Computed values

| Compound | Space group | Case | Method | Remark | Result |
|---|---|---|---|---|---|
| W2Mo2S3Te5 | P3m1, #156 | substitutional chlorine impurity at the sulfur site (Cl_S) (site 3 of 3), sublattice concentration 1/12 | HSE06 hybrid DFT | - | computed energy gap between occupied and unoccupied states 0.000 eV |
| Ba5SrTa2N6 | Amm2, #38 | - | DFT (PBEsol) | - | m_e* 0.42 m_0 |
| Sr2Au3Zn4Al | P-4m2, #115 | neutral native gold interstitial (Au_i), supercell size: 30 atoms | r2SCAN+SOC | - | D(E) averaged from about 0.4 eV below to about 0.4 eV above E_F 0.404 states/eV per atom |
| Ca6Sn2O | Fm-3m, #225 | substitutional manganese impurity at the tin site (Mn_Sn), sublattice concentration 1/8 | r2SCAN meta-GGA | doubtful: the moment doesn't fit the electron count, so bands are partly filled on this k-mesh | total spin magnetic moment of the cell 5.5 μB; largest local magnetic moment (spin contribution) 5.140 μB |
| Hf2TiAl3 | P63/mmc, #194 | (10-10) surface, 9.2 Å thick | HSE06 hybrid DFT | doubtful: it includes the strain energy of another functional's geometry | surface formation energy 1.81 J/m2 |
| SiGeO4 | Cmmm, #65 | (010) surface, 12.3 Å thick | HSE06@PBE | - | computed band gap 4.20 eV |
| Ta2S | - | substitutional chlorine impurity at the sulfur site (Cl_S) in a sheet, sublattice concentration 1/8 | HSE06 hybrid DFT | - | computed energy gap between occupied and unoccupied states 0.000 eV |
| Nb8Ir | I4/mmm, #139 | - | PET-OMAD-S (machine-learned potential) | - | wavenumber of the lowest-lying optical phonon at the Brillouin zone centre (negative if imaginary) 94.29 1/cm |